- RuRh7Pt4 (space group P-3m1): r²SCAN lattice parameter a 2.721 Å, c 26.67 Å